{"formula": "ScSr3As3", "sg": "#64", "xc": "hybrid DFT (HSE06)", "calculated E_g (direct) [eV]": 1.93, "calculated E_g (with SOC) [eV]": 1.91}